First-principles data

CuMnSnS4 [#74], T = 600 K | r2SCAN meta-GGA | cubic forces at classical thermal displacements percent of harmonic: 28 | four phonon percent of heat carrying phonons scattering: 13 | tunnelling percent of conductivity: 12
Ba2MnTaO6 [#139], T = 600 K | r2SCAN+U | lattice thermal conductivity: 3.4 W/(m K) | isotopically pure lattice thermal conductivity: 3.4 W/(m K) | lattice thermal conductivity in 100 nm grains: 2.8 W/(m K) | lattice thermal diffusivity: 1.2 mm²/s | isochoric heat capacity: 2.90 MJ/(m³ K) | heat capacity weighted anharmonic linewidth percent of frequency: 4.0
Li2SO4·H2O [#4] | r2SCAN meta-GGA | switching barrier upper bound: 102 meV/atom | polar well depth upper bound: 102 meV/atom | ideal switching field upper bound: 181 MV/cm | non-polar reference's energy above the crystal: 102 meV/atom
SrS4O13 [C2/c] | r2SCAN meta-GGA | strongest infrared line: 1406 cm-1 | strongest infrared line's intensity: 1147 km/mol | total infrared intensity: 9889 km/mol | highest polar longitudinal frequency: 1449 cm-1
Ca2Mn2O7 [#2] | r2SCAN+U and HSE06 | electronic permittivity: 4.04 | ionic permittivity: 8.76 | refractive index: 2.01 | birefringence: 0.210 | reflectance below the gap: 0.113 | electronic polarisability: 16.8 Å³ per formula unit
Sr2CoO3Cl [#11] | r2SCAN+U | energy above hull: 7 meV/atom | density: 4.80 g/cm³
BaAu2SnSe3S [P1] | HSE06 with spin–orbit coupling | undoped Seebeck coefficient with scattering by density of states (900 K): 205 μV/K
strontium zinc oxide (SrZnO2) [#62] | r2SCAN meta-GGA | vibrational free energy (50 K): 50 meV/atom | vibrational free energy (100 K): 48 meV/atom | vibrational free energy (200 K): 36 meV/atom | vibrational free energy (298 K): 14 meV/atom | vibrational free energy (600 K): -90 meV/atom | vibrational free energy (1000 K): -286 meV/atom
inverse spinel magnesium indium oxide [#74], holes | r2SCAN with spin–orbit coupling | Seebeck coefficient at 600 K (doping 1e+18 per cm³): 854 μV/K | Seebeck coefficient at 600 K (doping 1e+19 per cm³): 656 μV/K | Seebeck coefficient at 600 K (doping 1e+20 per cm³): 458 μV/K | Seebeck coefficient at 600 K (doping 1e+21 per cm³): 264 μV/K
orthorhombic strontium zirconate [#62] | r2SCAN meta-GGA | band edge's slope at 300 K (valence edge at a fixed lattice): 0.39 meV/K | band edge's zero point shift (valence edge at a fixed lattice): 362 meV | band edge's shift at 300 K (valence edge at a fixed lattice): 429 meV
scheelite-type zirconium germanate, T = 300 K | r2SCAN meta-GGA | lattice thermal conductivity (a): 15 W/(m K) | lattice thermal conductivity (b): 15 W/(m K) | lattice thermal conductivity (c): 9.5 W/(m K)
CuAlTe2 [I-42d], electrons | r2SCAN with spin–orbit coupling | Seebeck coefficient at 600 K (doping 1e+18 per cm³): -670 μV/K | Seebeck coefficient at 600 K (doping 1e+19 per cm³): -472 μV/K | Seebeck coefficient at 600 K (doping 1e+20 per cm³): -282 μV/K | Seebeck coefficient at 600 K (doping 1e+21 per cm³): -120 μV/K